When the reaction Ni(CH2CHCH2)(Cp)* → Ni(Cp)* + CH2CHCH2* on Ni-terminated δ-Ni2Si(100) (axes b < a < c) precovered with 2.9 N(CH3)2 per nm² (1.05 nm² cell) is calculated with rev-vdW-DF2 (remark: the surface itself rearranges; the layer rearranges into a higher form than its reference, and a lower one may exist), the Ni-C distance in the transition state (breaking bond) is 3.23 Å, the magnitude of the transition state's imaginary frequency (rigid slab) is 80 cm-1, the net Bader charge on the adsorbate in the transition state is -0.73 e and the zero-point correction to the forward barrier is -0.05 eV.

When the elementary step Ni(cyclo[C(CHCH₃)CHCHCHCH])* → Ni* + cyclo[C(CHCH₃)CHCHCHCH]* over NiAl(100) with Al termination is calculated with rev-vdW-DF2 (remark: the saddle is mainly another motion than the bond's breaking), the Ni-C distance in the transition state (breaking bond) is 2.25 Å, the magnitude of the transition state's imaginary frequency (rigid slab) is 84 cm-1, the net Bader charge on the adsorbate in the transition state is -2.94 e and the zero-point correction to the forward barrier is -0.01 eV.